First-principles data

According to rev-vdW-DF2, the band of the skeletal bend at CH bonded to two C and Ru (mixed with the antisymmetric Ru-C stretch of CH bonded to two C and Ru; the higher in wavenumber of 2 such; one mode per cell) at the reacting site after the step Ru(chd)(CO)3 → Ru(chd)(CO)2* + CO (chd = 1,3-cyclohexadiene) on Q³ α-cristobalite SiO2(101) surface (4.9 SiOH nm⁻²) (1.6 nm² surface cell) (remark: not checked against measurements; the product may have lower forms) has an infrared intensity (per cell, field normal to the surface) of 0.2 km/mol.